Computed values

| Compound | Symmetry | Theory | Formation energy from the elements [eV per atom] | measured |
|---|---|---|---|---|
| Li2ZnSi | P63/mmc | r2SCAN meta-GGA | -0.32 | - |
| Fe2Co3Si | P-3m1 | r2SCAN meta-GGA | -0.34 | - |
| monoclinic Cs3InO3 | C2/m, No. 12 | r2SCAN meta-GGA | -1.52 | - |
| GeMgO3 ilmenite | - | HSE06 hybrid DFT | -2.20 | GeMgO3 (phase not stated): formation enthalpy -1208.3 kJ/mol (298 K) |
| cubic Ge2In2O7 | Fd-3m, No. 227 | r2SCAN+rVV10 | -1.92 | - |
| cubic Co24Pt5 | I-43m, No. 217 | r2SCAN meta-GGA | -0.04 | - |
| monoclinic Fe2MoO4 | Cm, No. 8 | r2SCAN meta-GGA | -1.64 | - |
| orthorhombic MgSeTe2Zn2 | Cmc21, No. 36 | r2SCAN+rVV10 | -0.80 | - |
| triclinic Al15MoO48Y16 | P-1, No. 2 | r2SCAN0 | -3.65 | - |
| orthorhombic GeNi2Zr | Pnma, No. 62 | r2SCAN meta-GGA | -0.60 | - |
| cubic Ba4Sb4Ti | P-43n, No. 218 | r2SCAN+rVV10 | -1.17 | - |
| monoclinic Ga2Ge2O8Sr | P21/c, No. 14 | HSE06 hybrid DFT | -2.11 | - |